At the GFN1-xTB (tight binding) level, Al5PAs4 (space group Imm2, #44) shows a lowest zone-center optical phonon frequency (negative if imaginary) of 56.94 1/cm. According to MACE-MPA-0 (machine-learned potential), Cs2NaCrF6 (space group Fm-3m, #225) has a polycrystalline P-wave velocity of 3.764 km/s, an aggregate shear-wave velocity VS of 2.100 km/s and a θD^el of 267.3 K. According to r2SCAN, MgPt4Ni2Pd2 (space group Imm2, #44) has a net magnetization of 0.3 Bohr magnetons per atom. According to LDA, GeSi5 (space group P3m1, #156) has a mean atomic volume of 20 Å3/atom. According to MACE-MPA-0 (machine-learned potential), Nb2Fe2In (space group P4/mbm, #127) (remark: without LO-TO splitting) has a highest Γ-point phonon frequency of 175 1/cm. At the r2SCAN level, ScHfNO2 (space group I212121) (+2% biaxial strain in the (001) plane, other dimensions held) shows a theoretical band-gap energy of 2.6 eV. According to PBEsol, BaNa2GeSSe3 (space group Cmc21) has a theoretical band-gap energy of 1.6 eV. At the PET-OMat-S (machine-learned potential) level, Co4CuAl5 (space group P4/mmm, #123) shows a formation energy per atom of -0.5 eV per atom. According to r2SCAN, Au2CuAlTe4 (space group Aem2, #39) has a longest Cu–neighbour distance in the first coordination sphere of 2.563 Å. According to MACE-MPA-0 (machine-learned potential), BaLi4Se3 (space group Cmcm) has an incompressibility of 34 GPa. According to r2SCAN, NiBiF5 (space group C2/c, #15) (up-down-up-down spin configuration) has a theoretical band-gap energy of 3.1 eV. At the r2SCAN level, WNbO4 (space group I4_1md, #109) (cell parameters taken from WVO4) shows a DOS within ~0.4 eV of EF of 0.284 states/eV per atom.